gaseous TeOF3⁻, singlet, anion of: trifluorooxotellurium / ωB97X-D3(BJ) / Te Hirshfeld charge 0.54 e / O Hirshfeld charge -0.51 e / min. signed Hirshfeld charge on one F atom -0.38 e / maximum Hirshfeld atomic charge q_max(F) -0.27 e
gaseous TeCl(SH), name: chloro(sulfanyl)tellurium / ωB97X-D3(BJ) / Te Hirshfeld charge 0.19 e / Cl Hirshfeld charge -0.17 e / hydrosulphide ligand charge (Hirshfeld) -0.03 e
gaseous TeO2, name: tellurium dioxide / ωB97X-D3(BJ) / Te Hirshfeld charge 0.75 e / Hirshfeld charge q(O) per atom -0.38 e
gaseous Te(SiMe3)Cl, name: chloro(trimethylsilyl)tellurium / ωB97X-D3(BJ) / Te Hirshfeld charge 0.04 e / Hirshfeld charge on the trimethylsilyl ligand 0.11 e / Cl Hirshfeld charge -0.16 e
gaseous TeF3, name: tellurium trifluoride / ωB97X-D3(BJ) / Te Hirshfeld charge 0.72 e / min. signed Hirshfeld charge on one F atom -0.27 e / maximum Hirshfeld atomic charge q_max(F) -0.18 e / Hirshfeld spin population on the Te atom 0.80 / lowest Hirshfeld spin population among the fluorine atoms 0.06 / highest Hirshfeld spin population among the fluorine atoms 0.07
gaseous Te(SiH3)2, name: bis(silyl)tellurium / ωB97X-D3(BJ) / Te Hirshfeld charge -0.08 e / Hirshfeld charge on each silyl ligand 0.04 e
gaseous TeH(SiH3)⁻, doublet, anion of: hydrido(silyl)tellurium / ωB97X-D3(BJ) / Te Hirshfeld charge -0.47 e / Hirshfeld atomic charge of the terminal H on the Te centre -0.04 e / Hirshfeld (stockholder) charge q on the silyl ligand -0.49 e / Hirshfeld spin population on the Te atom 0.37 / Hirshfeld atomic spin population of the lone hydrogen atom on the central tellurium 0.01 / SiH3 group spin population (Hirshfeld) 0.62
gaseous TeI4⁺, doublet, rearranged, cation of: tellurium tetraiodide / ωB97X-D3(BJ) / Te Hirshfeld charge 0.40 e / min. signed Hirshfeld charge on one I atom 0.14 e / maximum Hirshfeld atomic charge q_max(I) 0.16 e / Hirshfeld spin population on the Te atom 0.60 / lowest Hirshfeld spin population among the iodine atoms 0.04 / highest Hirshfeld spin population among the iodine atoms 0.16
gaseous TeH(NMe2)⁻, doublet, in loosely held pieces, anion of: (dimethylamido)hydridotellurium / ωB97X-D3(BJ) / Te Hirshfeld charge -0.76 e / Hirshfeld spin population on the Te atom 0.02
gaseous TeH(SH), name: hydrido(sulfanyl)tellurium / ωB97X-D3(BJ) / Te Hirshfeld charge 0.06 e / Hirshfeld atomic charge of the terminal H on the Te centre 0.00 e / hydrosulphide ligand charge (Hirshfeld) -0.07 e
gaseous TeS2⁺, doublet, rearranged, cation of: tellurium disulfide / ωB97X-D3(BJ) / Te Hirshfeld charge 0.71 e / Hirshfeld charge q(S) per atom 0.14 e / Hirshfeld spin population on the Te atom 0.80 / unpaired spin population on each sulfur from Hirshfeld analysis 0.10
gaseous TeH(tBu)⁻, doublet, in loosely held pieces, anion of: (tert-butyl)hydridotellurium / ωB97X-D3(BJ) / Te Hirshfeld charge -0.77 e / Hirshfeld spin population on the Te atom 0.01
gaseous TeBr4⁺, doublet, cation of: tellurium tetrabromide / ωB97X-D3(BJ) / Te Hirshfeld charge 0.61 e / min. signed Hirshfeld charge on one Br atom 0.07 e / maximum Hirshfeld atomic charge q_max(Br) 0.12 e / Hirshfeld spin population on the Te atom 0.15 / lowest Hirshfeld spin population among the bromine atoms 0.03 / highest Hirshfeld spin population among the bromine atoms 0.40
gaseous Te(OH)(OiPr)⁻, doublet, anion of: hydroxo(isopropoxo)tellurium / ωB97X-D3(BJ) / Te Hirshfeld charge -0.11 e / q_Hirshfeld(OH) -0.39 e / total Hirshfeld charge of the OCH(CH₃)₂ fragment -0.51 e / Hirshfeld spin population on the Te atom 0.77 / Hirshfeld spin population of the OH ligand 0.11 / Hirshfeld spin population (Nα − Nβ) of the iPrO moiety 0.12
gaseous Te(SH)2⁻, doublet, anion of: bis(sulfanyl)tellurium / ωB97X-D3(BJ) / Te Hirshfeld charge -0.22 e / Hirshfeld charge of each hydrosulphide ligand -0.39 e / Hirshfeld spin population on the Te atom 0.62 / Hirshfeld spin population on each sulfanyl ligand 0.19
gaseous TeH(NCO)⁻, doublet, anion of: hydrido(isocyanato)tellurium / ωB97X-D3(BJ) / Te Hirshfeld charge -0.25 e / H Hirshfeld charge -0.03 e / Hirshfeld charge on the isocyanato ligand -0.73 e / Hirshfeld spin population on the Te atom 0.76 / Hirshfeld spin population on the H atom 0.01 / Hirshfeld spin population on the isocyanato ligand 0.22
gaseous TeMe(SiH3), name: methyl(silyl)tellurium / ωB97X-D3(BJ) / Te Hirshfeld charge -0.01 e / net Hirshfeld charge on the Me ligand -0.01 e / Hirshfeld (stockholder) charge q on the silyl ligand 0.02 e
gaseous Te(NMe2)(OH)⁺, doublet, cation of: (dimethylamido)(hydroxo)tellurium / ωB97X-D3(BJ) / Te Hirshfeld charge 0.70 e / q_Hirshfeld(NMe2) 0.33 e / q_Hirshfeld(OH) -0.02 e / Hirshfeld spin population on the Te atom 0.46 / Hirshfeld spin population on the dimethylamido ligand 0.51 / Hirshfeld spin population of the OH ligand 0.03
gaseous TeOCl2, name: dichlorooxotellurium / ωB97X-D3(BJ) / Te Hirshfeld charge 0.66 e / O Hirshfeld charge -0.40 e / Hirshfeld charge q(Cl) per atom -0.13 e
gaseous TeO2F⁺, singlet, rearranged, cation of: fluorodioxotellurium / ωB97X-D3(BJ) / Te Hirshfeld charge 1.19 e / Hirshfeld charge q(O) per atom -0.05 e / F Hirshfeld charge -0.09 e
gaseous TeEtCl, name: chloro(ethyl)tellurium / ωB97X-D3(BJ) / Te Hirshfeld charge 0.17 e / Hirshfeld charge of the ethyl ligand -0.02 e / Cl Hirshfeld charge -0.16 e
gaseous TeH(NCO)⁺, doublet, cation of: hydrido(isocyanato)tellurium / ωB97X-D3(BJ) / Te Hirshfeld charge 0.83 e / H Hirshfeld charge 0.09 e / Hirshfeld charge on the isocyanato ligand 0.08 e / Hirshfeld spin population on the Te atom 0.77 / Hirshfeld spin population on the H atom 0.01 / Hirshfeld spin population on the isocyanato ligand 0.23
gaseous Te(OH)(OMe), name: hydroxo(methoxo)tellurium / ωB97X-D3(BJ) / Te Hirshfeld charge 0.32 e / q_Hirshfeld(OH) -0.15 e / Hirshfeld charge on the methoxy ligand -0.17 e
gaseous TeH(SiMe3)⁻, doublet, anion of: hydrido(trimethylsilyl)tellurium / ωB97X-D3(BJ) (remark: the ion is at best metastable) / Te Hirshfeld charge -0.51 e / Hirshfeld atomic charge of the terminal H on the Te centre -0.18 e / Hirshfeld charge on the trimethylsilyl ligand -0.31 e / Hirshfeld spin population on the Te atom 0.41 / Hirshfeld atomic spin population of the lone hydrogen atom on the central tellurium 0.49 / Hirshfeld spin population on the trimethylsilyl ligand 0.10